First-principles data

| crystal | space group | case | method | result |
|---|---|---|---|---|
| VCsOBrCl3 | P1 | (100) in-plane biaxial strain of +2%, no out-of-plane cell relaxation | DFT (PBEsol) | energy relative to the unstrained cell 1.292 meV/atom; mean in-plane stress, positive in tension 0.343 GPa |
| Al2GaPAs2 | I-4m2 | [001] axis strained uniaxially by -2% | DFT (PBEsol) | energy relative to the unstrained cell 2.057 meV/atom; uniaxial stress, positive in tension -1.440 GPa |
| PtHf2S5Se | P3m1 | [1-100] axis strained uniaxially by +2% | PET-MAD-S 1.6+D3(BJ) (machine-learned potential) | energy relative to the unstrained cell 3.581 meV/atom; uniaxial stress, positive in tension 2.714 GPa |
| CaSr2BaSe4 | P2/m | [100] axis strained uniaxially by -2% | DFT (r2SCAN) | energy relative to the unstrained cell 2.431 meV/atom; uniaxial stress, positive in tension -1.233 GPa |
| B2NP | I-42d | [100] axis strained uniaxially by +1% | GFN1-xTB (tight binding) | energy relative to the unstrained cell 1.081 meV/atom; uniaxial stress, positive in tension 3.998 GPa |
| PbZnF6 | R-3 | [1-100] axis strained uniaxially by +2% | MACE-MPA-0 (machine-learned potential) | energy relative to the unstrained cell 0.938 meV/atom; uniaxial stress, positive in tension 0.991 GPa |
| LuNaS2 | R-3m | biaxially strained by -1.5% in the (0001) plane | DFT (r2SCAN) | energy relative to the unstrained cell 4.247 meV/atom; mean in-plane stress, positive in tension -2.142 GPa |
| gahnite (Al2ZnO4) | - | (001) in-plane biaxial strain of -1.5%, no out-of-plane cell relaxation | DFT (r2SCAN) | energy relative to the unstrained cell 6.862 meV/atom; mean in-plane stress, positive in tension -7.660 GPa |